Compound & Space group & Case & Functional & Remark & Result \\
\hline
rhombohedral Rb₂InBiI₆ & R3̄, rhombohedral & at the lattice parameters of Cs₂InBiI₆ & GGA-PBEsol & doubtful & static permittivity 19.0 \\
cubic Rb₂HgTe & Fm3̄m, cubic & - & rMS-RPBEl & - & volume 45.2 Å³/atom \\
monoclinic Pb₃Se₄ & C2/m, monoclinic & - & HSE & - & energy of formation -0.33 eV/atom \\
monoclinic Ag₂ZnSiS₂TeSe & Cm, monoclinic & - & r2SCAN-L & - & mean electron mass 0.16 m_e \\
tetragonal CdHg₂Zn₂Se₅ & I4̄m2, tetragonal & under biaxial strain of -1% in the (001) plane & PET-OMat-S (machine-learned potential) & - & lowest optical phonon at the zone centre (negative if imaginary) 22.35 cm⁻¹ \\
monoclinic RbKSb₂S₄ & C2, monoclinic & under biaxial strain of +1.6% in the (001) plane & GGA-PBEsol & - & energy relative to the unstrained cell 1.372 meV/atom; mean in-plane stress, positive in tension 0.434 GPa \\
Pb2Ge3 & Imma & - & r²SCAN & - & density 6.998 g/cm³; mean distance to the nearest neighbour 2.614 Å; lattice constant a 4.271 Å; lattice constant b 4.396 Å; lattice constant c 31.97 Å; mean distance from the Pb site to its 4 nearest neighbours 2.794 Å \\
Rb4H4TeS3 & Cm & - & DD-PBE0 & - & calculated band gap 3.23 eV \\
tetragonal CoPd & P4/mmm, tetragonal & - & r²SCAN & - & volume 13.1 Å³/atom \\
hexagonal CoPd₅ & P6̄2m, hexagonal & - & DFT-LDA & - & volume 13.7 Å³/atom \\
orthorhombic Sc₃VO₄Cl₄ & Fmm2, orthorhombic & - & HSE06+D3(BJ) & doubtful & hole mass (harmonic mean over directions) 5.035 m_e \\
trigonal AlAsSnSe & P3m1, trigonal & - & HSE06+D3 & - & lowest optical phonon at the zone centre (negative if imaginary) 55.13 cm⁻¹ \\